DFT results

crystal  symmetry  case  functional  remark  result
strontium nickelate (SrNiO3)  P63mc, no. 186  -  DFT (PBEsol)  -  lowest optical-branch frequency at the BZ center (negative for an imaginary mode) 87.12 cm^-1
PtSnS  Pca21, no. 29  (100) facet, 15.3 Å thick  DFT (r2SCAN)  -  specific surface energy 1.15 J/m2
MgSbSe2Br  C2/m, no. 12  (110) facet, 11.3 Å thick  DFT (r2SCAN)  -  electron affinity (EA) 4.15 eV
Ru2CoNiAl4  I4/mmm  -  DFT (PBEsol)  -  second-order elastic constant C33 333.1 GPa; second-order elastic constant C44 124.3 GPa; polycrystalline Poisson's ratio ν (Hill average) 0.264; polycrystalline P-wave velocity 6.937 km/s; polycrystalline transverse sound velocity 3.929 km/s; Debye temperature derived from elastic moduli 561.9 K
BeCdSSe  P3m1  neutral Cd vacancy, 36-atom cell, from the pure elements  DFT (PBEsol)  -  E_form 1.30 eV
Ir4Co  I4/m, no. 87  (110) facet, 8.4 Å thick  HSE12s  -  total magnetic moment per atom 0.56 Bohr magnetons per atom
AgIn3Sn2S8  R3m  Bi substituting for Sn (6-fold site), 1 in 4  DFT (r2SCAN)  -  density of states within about 0.4 eV of the Fermi energy 0.065 states/eV per atom
Hf5Ga2C3  C2/m, no. 12  Si_C defect (site 2 of 2), substitution level 1/9  DFT (r2SCAN)  -  density of states within about 0.4 eV of the Fermi energy 0.270 states/eV per atom
MnCo8  I4/mmm, no. 139  (001) facet, 6.9 Å thick  vdW-DF2  -  work function Φ 4.90 eV
Ta2TiO6  P42/mnm, no. 136  (001) facet, 8.9 Å thick  DFT (r2SCAN)  -  average nearest-neighbor distance 1.931 Å; slab thickness d between the centres of the outermost atoms 7.491 Å; min. internuclear distance 1.874 Å
TiNi8  I4/mmm, no. 139  (101) facet, 12.7 Å thick  DFT (r2SCAN)  -  average nearest-neighbor distance 2.427 Å; slab thickness d between the centres of the outermost atoms 11.50 Å; min. internuclear distance 2.363 Å
CaMg14Hf  P4/mmm  neutral Mg vacancy (site 5 of 5), 32-atom cell, from the pure elements  DFT (r2SCAN)  -  E_form 1.10 eV
Nb2TiSe6  C2/m, no. 12  -  HSE06+D3(BJ)  -  calculated energy gap 0.00 eV
TaPtZn2  P4mm, no. 99  (110) facet, 6.0 Å thick  HSE03+SOC  -  calculated energy gap 0.00 eV
Ti4CoSn  P4/mcc, no. 124  -  r²SCAN+rVV10  -  calculated energy gap 0.00 eV
Ta2NbW5  Pmm2  neutral W-on-Ta antisite (12-fold site), 32-atom cell  SOGGA  -  density of states within about 0.4 eV of the Fermi energy 0.763 states/eV per atom
Ag9Zn2Al  P4/mmm, no. 123  Ag_Zn^× defect, 24-site supercell, all Δμ = 0 relative to the elemental phases  DFT-LDA  doubtful: it includes the strain energy of another functional's geometry  E_form 0.03 eV
Mn2Pt6Ni  Fmmm, no. 69  -  PET-OMat-S (machine-learned potential)  not the ground state  ΔEf -0.28 eV/atom
TiIr2RhAl4  R-3m, no. 166  Ga_Al defect (8-fold site), substitution level 1/16  r²SCAN+D3(BJ)  not the ground state  density of states within about 0.4 eV of the Fermi energy 0.442 states/eV per atom; DOS spin polarization near EF 57.15 %; total spin magnetic moment of the cell 7.155 Bohr magnetons; highest spin magnetic moment among all atomic sites 1.170 Bohr magnetons
AuAgSb  F-43m  (110) surface, 9.1 Å film  HSEsol  -  calculated energy gap 0.00 eV
LaCoGeN  P4/nmm, no. 129  (100) facet, 5.7 Å thick  DFT (PBEsol)  -  total magnetic moment per atom 0.13 Bohr magnetons per atom
Ti2Se3  R-3, no. 148  -  DFT (r2SCAN)  -  cell parameter a 6.263 Å; c lattice constant 17.98 Å
Ti2NbAl9  Immm, no. 71  (001) facet, 17.2 Å thick  DFT (r2SCAN)  -  calculated energy gap 0.00 eV
Au2AgSn  P4/mmm  Pd substituting for Ag, 1 in 8  DFT (PBEsol)  -  density of states within about 0.4 eV of the Fermi energy 0.295 states/eV per atom